First-principles data

Ti3AlSi2 (space group P63/mmc) was studied in PBE+SOC, where its mean density of states in a window of roughly ±0.4 eV centred on E_F equals 0.605 states/eV per atom.